Computed values

formula; case; theory; Bader charge of Hf (average) [e]; Bader charge of Zr (average) [e]; Bader charge of O (average) [e]
Hf₀.₇₅Zr₀.₂₅O₂, orthorhombic Pbca, antipolar, V_O site fraction 6.25%, uncompensated; zero pressure, one Hf₂₄Zr₈O₆₀ SQS; r²SCAN+rVV10; 2.67; 2.24; -1.37